In2AlGaAs2Sb2 (#6) (ε_biax = +3% in the (001) plane, all other strains zero) was studied in DFT-PBEsol, where its energy relative to the unstrained cell equals 18.53 meV/atom and its mean in-plane stress, positive in tension equals 3.296 GPa.